Computed values

formula, space group, functional, result
Ba₂Zr₆O₁₃, C2/m, r²SCAN, modulus of rigidity 48.5 GPa; Young's modulus of elasticity 128 GPa; Poisson coefficient 0.32; volumetric mass density 5.34 g/cm3; bulk modulus 114 GPa; elastic anisotropy (universal index) 0.85
Rb3Ce2NdSe6, C2/m, r2SCAN+rVV10, electron effective mass m_n* (density of states) 5.4 mₑ; N_C (300 K) 3.1e+20 cm^-3; CB1–CB2 separation within the CBM spin channel 0.01 eV; effective hole mass for density of states calculations 31 mₑ; 300 K effective density of valence-band states N_V 4.3e+21 cm^-3; energy separation to the next valence band of the same spin 1.50 eV
C₁₆H₁₆O₆, P1̄, HSE06, calculated band gap 3.81 eV
AgAuNb₂S₄, P3̄m1, HSE06, calculated band gap 0.16 eV